First-principles data

compound & system & theory & remark & abs(ΔE) between the two domains [eV] \\
\hline
Al on the Hf sublattice paired with a missing O atom at the 180° ferroelectric domain wall on (010) in polar orthorhombic (Pca2₁) HfO2 & with the tetragonal pattern reversed and the polar layers in register, which is locally Pbca, charge +1, defect at (0, 0, 0) and (-0.25, -0.25, 0.25) of the non-polar parent's cell, 3-fold O site, one defect per 53 Å² of wall & HSE06 on r2SCAN+rVV10 geometries & not checked against measurements; uncorrected for its images' field, which can attract the wall & 0.001 \\